Calculated properties

amorphous indium zinc oxide with an atomic In:Zn ratio of 2:1, O atom (bonded to 4 In; 2.67 Å from the defect) at interstitial H (charge -1; as H on metal; nearest metals Zn at 1.7 Å, In at 1.9 Å, In at 2.7 Å, In at 3.1 Å and In at 3.2 Å) by LAK on r²SCAN geometries (remark: such values missed their lab check; a learned potential made the glass; usually not the lowest form at this charge) → quadrupole coupling C_Q of ¹⁷O -2.35 MHz
amorphous gallium zinc oxide with an atomic Ga:Zn ratio of 2:1, O atom (bonded to 1 Ga and 2 Zn; 2.23 Å from the defect) at interstitial H (charge -1; as a hydroxyl; nearest metals Ga at 2.4 Å, Zn at 2.5 Å, Zn at 3.1 Å, Ga at 3.1 Å and Zn at 3.2 Å) by HSE06 on r²SCAN geometries (remark: such values missed their lab check; a learned potential made the glass; it may ionize in a larger cell; metals trap two of the electrons) → quadrupole coupling C_Q of ¹⁷O 4.36 MHz
amorphous indium gallium oxide with an atomic In:Ga ratio of 2:1, O atom (bonded to 3 In; 3.58 Å from the defect) at interstitial H (charge -1; as a hydroxyl; nearest metals Ga at 2.4 Å, In at 2.5 Å, In at 2.7 Å, In at 2.9 Å and In at 3.0 Å) by r²SCAN (remark: such values missed their lab check; a learned potential made the glass; the structure isn't a minimum in HSE06; it may ionize in a larger cell; metals trap two of the electrons, and in HSE06 such forms are almost never as stable as charge +1) → quadrupole coupling C_Q of ¹⁷O 3.01 MHz, field-gradient asymmetry η 0.46
amorphous Ga-Zn oxide (Ga:Zn = 5:1), O atom (bonded to 3 Ga; 2.86 Å from the defect) at an O vacancy holding one H (charge +1; as H on metal; the missing O was bonded to 2 Ga and 1 Zn; nearest metals Ga at 1.6 Å, Zn at 2.3 Å, Ga at 2.8 Å, Ga at 2.8 Å and Ga at 3.2 Å) by r²SCAN (remark: such values missed their lab check; a learned potential made the glass) → quadrupole coupling C_Q of ¹⁷O 6.09 MHz, field-gradient asymmetry η 0.34
amorphous 1:3:6 indium-gallium-zinc oxide, O atom (bonded to 2 Ga and 1 Zn; 2.42 Å from the defect) at interstitial H (charge -1; as H on metal; nearest metals Zn at 1.7 Å, Ga at 1.9 Å, Ga at 2.8 Å, In at 2.8 Å and Zn at 2.9 Å) by HSE06 on r²SCAN geometries (remark: such values missed their lab check; a learned potential made the glass; usually not the lowest form at this charge) → quadrupole coupling C_Q of ¹⁷O 3.85 MHz
amorphous gallium zinc oxide with an atomic Ga:Zn ratio of 1:1, O atom (bonded to 1 Ga and 2 Zn; 3.40 Å from the defect) (the lower in coupling of 2 such) at an O vacancy holding one H (charge -1; as H on metal; the missing O was bonded to 1 Ga and 3 Zn; nearest metals Zn at 1.7 Å, Ga at 1.7 Å, Zn at 1.8 Å, Zn at 2.1 Å and Zn at 3.7 Å) by r²SCAN (remark: such values missed their lab check; a learned potential made the glass; it may ionize in a larger cell; metals trap two of the electrons) → quadrupole coupling C_Q of ¹⁷O 4.86 MHz, field-gradient asymmetry η 0.75
amorphous gallium zinc oxide with an atomic Ga:Zn ratio of 1:5, O atom (bonded to 4 Zn; 3.21 Å from the defect) at an O vacancy (charge 0; the missing O was bonded to 1 Ga and 3 Zn; nearest metals Ga at 1.6 Å, Zn at 1.7 Å, Zn at 2.6 Å, Zn at 2.8 Å and Ga at 3.2 Å) by HSE06 on r²SCAN geometries (remark: such values missed their lab check; a learned potential made the glass) → quadrupole coupling C_Q of ¹⁷O 5.02 MHz
am-Ga2O3, O atom (bonded to 3 Ga; 2.84 Å from the defect) at an O vacancy (charge 0; the missing O was bonded to 3 Ga; nearest metals Ga at 1.4 Å, Ga at 1.5 Å, Ga at 2.3 Å, Ga at 3.3 Å and Ga at 3.3 Å) by LAK on r²SCAN geometries (remark: such values missed their lab check; a learned potential made the glass) → quadrupole coupling C_Q of ¹⁷O 5.05 MHz
amorphous indium gallium oxide with an atomic In:Ga ratio of 1:5, O atom (neighbours Ga at 1.89 Å (which has 4 O), Ga at 1.95 Å (5 O), Ga at 2.13 Å (5 O), In at 2.64 Å (6 O); 1.8 Å from the defect) at an O vacancy (charge +2; the missing O was bonded to 3 Ga; nearest metals Ga at 1.9 Å, Ga at 1.9 Å, Ga at 2.0 Å, Ga at 3.5 Å and Ga at 3.6 Å) by r²SCAN (remark: such values missed their lab check; a learned potential made the glass; the sign means little, as η is near 1) → quadrupole coupling C_Q of ¹⁷O 4.09 MHz, field-gradient asymmetry η 0.94
amorphous indium gallium oxide with an atomic In:Ga ratio of 1:2, O atom (bonded to 2 In and 1 Ga at 1.82 to 2.17 Å), defect-free, quenched sample 3 by HSE06 on r²SCAN geometries (remark: such values missed their lab check; a learned potential made the glass) → quadrupole coupling C_Q of ¹⁷O 4.61 MHz
amorphous In-Ga-Zn oxide (In:Ga:Zn = 3:2:1), O atom (bonded to 2 Ga and 1 Zn; 3.06 Å from the defect) at an O vacancy (charge +2; the missing O was bonded to 2 In, 1 Ga and 1 Zn; nearest metals In at 2.5 Å, Zn at 2.5 Å, In at 2.6 Å, Ga at 3.1 Å and Ga at 3.1 Å) by r²SCAN (remark: such values missed their lab check; a learned potential made the glass) → quadrupole coupling C_Q of ¹⁷O 5.53 MHz, field-gradient asymmetry η 0.52
amorphous 1:2:1 indium-gallium-zinc oxide, O atom (bonded to 2 Ga and 1 Zn at 1.85 to 1.95 Å), defect-free, quenched sample 5 by r²SCAN (remark: such values missed their lab check; a learned potential made the glass) → quadrupole coupling C_Q of ¹⁷O 5.33 MHz, field-gradient asymmetry η 0.30